| Compound | Space group | Case | Functional | Remark | Result |
|---|---|---|---|---|---|
| SiGeS4 | I-4, #82 | 1 + 1 superlattice | PET-OMat-S (machine-learned potential) | - | bulk modulus 22 GPa |
| Co2Ru2TiHfSc2 | P4mm, #99 | 1 + 1 superlattice | SevenNet-l3i5 (machine-learned potential) | - | shear modulus (Hill average) 40.25 GPa; Young's modulus (Hill average) 111.5 GPa; elastic constant C11 254.9 GPa; elastic constant C12 123.4 GPa; elastic constant C13 119.9 GPa; elastic constant C33 227.9 GPa |
| Ni2PdCo | R-3m, #166 | - | r2SCAN meta-GGA | - | calculated band gap 0.00 eV |
| Ba3SrCa4Sn4 | Pm | - | r2SCAN meta-GGA | - | formation energy -0.82 eV/atom |
| lutetium oxide bromide | - | sheet, two layers, parallel, Br over Br | r2SCAN+D3(BJ) | - | ionization potential 7.43 eV |
| Zr3N | R-3c, #167 | - | SevenNet-l3i5 (machine-learned potential) | - | formation energy -0.98 eV/atom |
| YSiGe | P6/mmm, #191 | 1 + 1 superlattice | mBEEF | doubtful: it includes the strain energy of another functional's geometry | formation energy -0.46 eV/atom |
| W5Mo5Nb2 | P2/c, #13 | 2 + 2 superlattice | GGA-PBEsol | - | elastic Debye temperature 404.9 K |
| Mg2PN3 | Cmc21 | - | r2SCAN+rVV10 | - | median energy of the optical transitions 9.893 eV |
| In2PdNiPt2Y2 | P3m1, #156 | 1 + 1 superlattice | vdW-DF-C09 | - | calculated band gap 0.00 eV |
| VNbC2 | Pmmn, #59 | 4 + 4 superlattice | HSE06 hybrid DFT | - | calculated band gap 0.00 eV |
| TaFe2Pt | P4/mmm | - | WC | - | density of states within about 0.4 eV of the Fermi level 0.891 states/eV per atom; spin polarisation near the Fermi level -45.34 %; largest spin moment on one atom 1.571 μB |